First-principles data

At the TPSS level, AlIn2NP2 (Pm) (remark: doubtful: it includes the strain energy of another functional's geometry) shows an energy of mixing from In3NP2 and Al3NP2 in the Pm structure of 34.06 meV/atom.
According to DFT (r2SCAN), strontium replacing lanthanum (Sr_La) in LaZnSbS (P4/nmm) (on 1 of 8 sublattice sites) has a density of states within about 0.4 eV of the Fermi level of 0.189 states/eV per atom.
According to DFT (LDA), a two-dimensional crystal of Zn3Pb2SiCl18 (remark: doubtful: the cell and its end members may not have kept one structure) has an energy of mixing from ZnPbCl6 and ZnSiCl6 as such sheets of 0.271 meV/atom.
According to DFT (PBE), the (001) surface of karrooite (MgTi2O5) (Cmcm) (15.2-Å-thick slab) has a mean distance to the nearest neighbour of 1.869 Å, a distance between the film's outermost nuclei of 14.14 Å and a shortest distance between two atoms of 1.688 Å.